First-principles data

formula, system, functional, remark, result
Br-terminated Ge(100)-(2×1) (one Br per dimer atom), "etch step (*Ge)2(*GeBr)GeBr + NH3(g) → (*Ge)2(*GeBr)Ge(NH2) + HBr(g) (NH3 replacing Br), 1.28 nm² surface cell", HSE06-D3(BJ)//r2SCAN+rVV10, "its k-points omit Γ, so the gap may be too wide", "computed electronic band gap of the thin slab prior to the step, with surface states included 1.63 eV; vacuum-referenced highest occupied eigenvalue of the slab prior to the step -6.29 eV; LUMO level of the slab before the etch step (E_vac = 0) -4.66 eV; computed electronic band gap of the thin slab model at the end of the step, including surface states, with any evolved gas removed 1.66 eV; vacuum-referenced energy of the slab's highest occupied state after reaction and desorption of any volatile product -6.13 eV; E_LUMO of the reacted slab (E_vac = 0, any gas product removed) -4.47 eV"
hydroxylated monoclinic HfO₂ (-111) with terminal and bridging OH densities of 2.3 and 2.3 nm⁻² respectively, "reaction OH* + HCOOH → O2CH* + H2O (surface group's replacement), 1.31 nm² supercell", HSE06-D3(BJ)//r2SCAN+rVV10, -, "computed thin-slab band gap with surface states for the starting surface 5.93 eV; position of the slab's highest filled level on the vacuum scale prior to the reaction step -7.75 eV; vacuum-aligned lowest empty level of the slab before the surface reaction -1.82 eV; computed gap between the highest occupied and lowest unoccupied levels of the reacted thin slab (surface states included, any gaseous product removed) 5.86 eV; vacuum-referenced highest occupied level of the reacted slab once any volatile product has desorbed -7.46 eV; post-reaction slab LUMO (vs. vacuum, any volatile product removed) -1.60 eV"
"Si(100)-(2×1), with one Cl on each dimer atom", "etch step (*Si)2(*SiCl)SiCl + Cl(g) → Si-Cl-Si, with the radical bridging the two atoms whose bond has parted (Cl• breaking the Si-Si dimer bond; doped with As; As in place of a subsurface Si, two bonds from the site), 1.18 nm² cell", HSE06-D3(BJ)//r2SCAN+rVV10, "a state is metallic, and so sensitive to the k-mesh; its electronic state is in doubt; its k-points omit Γ, so the gap may be too wide", "computed electronic band gap of the thin slab prior to the step, with surface states included 0.00 eV"
β-Si₃N₄(0001) surface with 6.0 Cl atoms and 6.0 NH groups per nm², "etch step (*N)2SiCl2 + HCl(g) → (*N)SiCl3 + *NH (HCl breaking the Si-N back bond; once the site has reacted with 1 HCl; the site also has a dative bond to *NH2), 1.50 nm² surface cell", HSE06-D3(BJ)//r2SCAN+rVV10, one edge is a state of the slab's back; other bonds change too; the saddle covers only a later part of the step, "computed electronic gap of the thin slab model at the TS geometry, counting surface states 4.93 eV"
H-covered Si(001)-2×1, "neutral Ga atom on Si's site, 2.36 nm² cell", HSE06-D3(BJ)//r2SCAN+rVV10, "its electronic state is in doubt; its k-points omit Γ, so the gap may be too wide", "computed slab Eg with surface states, Ga in layer 6 0.16 eV; highest occupied level of the slab (with Ga in the sixth atomic layer, relative to vacuum) -5.22 eV; lowest unoccupied level of the slab (with Ga in the sixth atomic layer, relative to vacuum) -5.06 eV"
bare a-InGaZnO₄, "etch step *GaF + HF(g) → *GaF-F + H (on 1 O), where F is shared with In (HF splitting its H-F bond; once the site has reacted with 1 HF), at a site with one Ga that starts bonded to O at 1.87, O at 1.89, O at 1.90, O at 1.94 and F at 2.20 Å, 1.16 nm² cell", HSE06-D3(BJ)//r2SCAN+rVV10, one patch of a glass that a learned potential made; the reference surface relaxed to a lower form; the saddle covers only a later part of the step, "computed electronic gap of the thin slab model at the TS geometry, counting surface states 3.01 eV"
"hydroxylated Al₂O₃(0001) of the α phase, with 15.3 bridging OH groups per nm²", "reaction O-H* + AlMe2Cl → O-AlMe2* + HCl (first ligand exchange), 1.37 nm² supercell", HSE06-D3(BJ)//r2SCAN+rVV10, -, "computed thin-slab band gap with surface states for the starting surface 5.65 eV; position of the slab's highest filled level on the vacuum scale prior to the reaction step -6.33 eV; vacuum-aligned lowest empty level of the slab before the surface reaction -0.68 eV; computed gap between the highest occupied and lowest unoccupied levels of the reacted thin slab (surface states included, any gaseous product removed) 4.92 eV; vacuum-referenced highest occupied level of the reacted slab once any volatile product has desorbed -6.10 eV; post-reaction slab LUMO (vs. vacuum, any volatile product removed) -1.19 eV"
"dried amorphous SiO2, with strained, exposed Si and 1.4 free OH per nm²", "reaction O-H* + Si2Cl6 → O-Si(SiCl3)Cl2* + HCl (first ligand exchange; SiCl3 = trichlorosilyl), 1.45 nm² supercell", r2SCAN+rVV10, one patch of a glass that a learned potential made, "computed thin-slab band gap with surface states for the starting surface 5.79 eV; computed gap between the highest occupied and lowest unoccupied levels of the reacted thin slab (surface states included, any gaseous product removed) 5.75 eV"
bare bixbyite Y2O3(111), "etch step *OH + *OH → *O + H2O(g) (H2O forming from OH and a neighbouring OH; once the site has reacted with 2 HCl), 1.94 nm² cell", HSE06-D3(BJ)//r2SCAN+rVV10, the saddle may be that of another motion, "computed electronic gap of the thin slab model at the TS geometry, counting surface states 4.36 eV"
"Si₂N₂O (amorphous, surface groups per nm²: 1.7 NH₂, 3.4 OH, 3.4 NH)", "etch step (*N)(*O)2SiF + HCl(g) → (*N)(*O)SiClF + *OH (HCl breaking the Si-O back bond), at the Si initially bonded to F (1.59 Å), O (1.62 Å), O (1.62 Å) and N (1.70 Å), breaking its 1.62 Å bond, 1.18 nm² cell", r2SCAN+rVV10, "its edge-sharing tetrahedra may be unusually reactive; one patch of a glass that a learned potential made; one site of one small amorphous model; the surface is metastable, as it has a lower form", "computed band gap of the thin slab with adsorbed products, including surface states 4.47 eV"
"ZnO(10-10) (wurtzite, P6_3mc, clean surface)", "etch step SF4(g) → F (on 2 Zn) + SF3 (on 1 O) (SF4 breaking its S-F bond), 1.34 nm² surface cell", HSE06-D3(BJ)//r2SCAN+rVV10, -, "computed electronic band gap of the thin slab prior to the step, with surface states included 2.51 eV; vacuum-referenced highest occupied eigenvalue of the slab prior to the step -6.72 eV; LUMO level of the slab before the etch step (E_vac = 0) -4.22 eV; computed band gap of the thin slab with adsorbed products, including surface states 2.55 eV"
bare (-111) surface of monoclinic ZrO₂, "reaction Ti(OiPr)4 → Ti(OiPr)3* + OiPr* (dissociative adsorption), 1.33 nm² supercell", HSE06-D3(BJ)//r2SCAN+rVV10, the saddle covers only a later part of the step, "computed E_gap (thin slab, incl. surface states, TS) 4.72 eV"
MoS₂ monolayer in which one upper S atom in 16 is vacant, "etch step CH3Cl(g) → CH3 (near the surface, with no covalent bond to it) + Cl (on 3 Mo) (CH3Cl breaking its C-Cl bond), 1.40 nm² surface cell", HSE06-D3(BJ)//r2SCAN+rVV10, "its k-points omit Γ, so the gap may be too wide", "computed electronic band gap of the thin slab prior to the step, with surface states included 1.68 eV; vacuum-referenced highest occupied eigenvalue of the slab prior to the step -6.28 eV; LUMO level of the slab before the etch step (E_vac = 0) -4.60 eV; computed electronic gap of the thin slab model at the TS geometry, counting surface states 1.32 eV; computed band gap of the thin slab with adsorbed products, including surface states 1.09 eV"
rutile-structured SnO₂ (110) surface without adsorbates, "etch step *Sn + *OH + HCl(g) → *Sn-Cl + H2O(g) (HCl turning OH into H2O; once the site has reacted with 1 HCl), 1.29 nm² surface cell", r2SCAN+rVV10, sensitive to the slab's thickness, "computed electronic band gap of the thin slab prior to the step, with surface states included 1.43 eV; computed electronic band gap of the thin slab model at the end of the step, including surface states, with any evolved gas removed 1.35 eV"
AlN(10-10) surface with one terminal Al-F bond per top-layer Al and one terminal N-H bond per top-layer N, "etch step *Al + *NH2 + HF(g) → *Al-F + NH3(g) (HF turning NH2 into NH3; once the site has reacted with 1 HF), 0.93 nm² surface cell", r2SCAN+rVV10, -, "computed electronic band gap of the thin slab prior to the step, with surface states included 5.20 eV; computed electronic band gap of the thin slab model at the end of the step, including surface states, with any evolved gas removed 5.26 eV"
GaN(10-10) facet whose top Ga atoms each carry one NH₂ and whose top N atoms each carry one H, "etch step *Ga + *NH + HCl(g) + H2O(g) → *Ga-Cl + *NH-H + H2O(g) (HCl splitting its H-Cl bond over Ga and NH, with H2O as the proton's relay), 0.99 nm² surface cell", HSE06-D3(BJ)//r2SCAN+rVV10, -, "computed electronic band gap of the thin slab prior to the step, with surface states included 3.57 eV; vacuum-referenced highest occupied eigenvalue of the slab prior to the step -5.74 eV; LUMO level of the slab before the etch step (E_vac = 0) -2.17 eV; computed electronic band gap of the thin slab model at the end of the step, including surface states, with any evolved gas removed 3.58 eV; vacuum-referenced energy of the slab's highest occupied state after reaction and desorption of any volatile product -6.32 eV; E_LUMO of the reacted slab (E_vac = 0, any gas product removed) -2.74 eV"
otherwise H-passivated 4H-SiC (11-20) surface, "reaction GeH4(g) → GeH3* + H* (dissociative adsorption; GeH3 goes to the C atom and H to the Si atom) at two bonded surface atoms (bare Si and bare C), 1.07 nm² supercell", HSE06-D3(BJ)//r2SCAN+rVV10, "its k-points omit Γ, so the gap may be too wide", "computed thin-slab band gap with surface states for the starting surface 2.69 eV; position of the slab's highest filled level on the vacuum scale prior to the reaction step -5.43 eV; vacuum-aligned lowest empty level of the slab before the surface reaction -2.74 eV; computed E_gap (thin slab, incl. surface states, TS) 2.67 eV; computed thin-slab band gap including surface states with the products adsorbed 4.54 eV"
"(100) surface of Si₀.₅Ge₀.₅ whose dimers each carry OH on silicon and H on germanium, on alternate sides of the row", "etch step (*GeH)(*Si)2Si(OH) + HF(g) + H2O(g) → (*GeH)(*Si)2SiF + H2O(g) + H2O(g) (HF replacing OH, with H2O as the proton's relay), reactant geometry at Si: r(Si–O) = 1.66, r(Si–Si) = 2.35 and 2.36, r(Si–Ge) = 2.47 Å, scissile bond 1.66 Å, A_cell = 1.22 nm²", HSE06-D3(BJ)//r2SCAN+rVV10, "its k-points omit Γ, so the gap may be too wide; one random arrangement of the alloy; the saddle covers only part of the step", "computed electronic gap of the thin slab model at the TS geometry, counting surface states 1.84 eV"
uncovered InP (110) crystal face, "etch step *In + *PH2 + HF(g) → *In-F + PH3(g) (HF turning PH2 into PH3; once the site has reacted with 2 HF), 1.47 nm² surface cell", r2SCAN+rVV10, "its k-points omit Γ, so the gap may be too wide; the saddle covers only a later part of the step", "computed electronic gap of the thin slab model at the TS geometry, counting surface states 1.94 eV"
"h-La₂O₃(0001), bare", "etch step *OH + *OH → *O + H2O(g) (H2O forming from OH and a neighbouring OH; once the site has reacted with 2 HF), 1.20 nm² surface cell", HSE06-D3(BJ)//r2SCAN+rVV10, other bonds change too; the saddle covers only a later part of the step, "computed electronic gap of the thin slab model at the TS geometry, counting surface states 5.29 eV"
hydrogen-passivated silicon (111) surface, "reaction Cl(g) + H* → HCl(g) (abstraction by a radical) at a surface Si atom, 1.15 nm² supercell", HSE06-D3(BJ)//r2SCAN+rVV10, "its k-points omit Γ, so the gap may be too wide; other bonds change too", "computed gap between the highest occupied and lowest unoccupied levels of the reacted thin slab (surface states included, any gaseous product removed) 1.44 eV; vacuum-referenced highest occupied level of the reacted slab once any volatile product has desorbed -5.24 eV; post-reaction slab LUMO (vs. vacuum, any volatile product removed) -3.80 eV"
bare AlAs(001)-c(4×4)β, "reaction PH3(g) → PH2* + H* (dissociative adsorption) at the two atoms of one dimer (bare As and bare As), middle dimer of its block, 1.28 nm² cell", r2SCAN+rVV10, "its k-points omit Γ, so the gap may be too wide; other bonds change too", computed thin-slab band gap including surface states with the products adsorbed 0.73 eV
pristine AlN(11-20), "neutral Zn atom on Al's site, 1.07 nm² supercell", HSE06-D3(BJ)//r2SCAN+rVV10, "its k-points omit Γ, so the gap may be too wide", "computed gap of the thin slab with its surface states (with Zn in the third atomic layer) 0.94 eV; highest occupied level of the slab (with Zn in the third atomic layer, relative to vacuum) -6.58 eV; lowest unoccupied level of the slab (with Zn in the third atomic layer, relative to vacuum) -5.63 eV"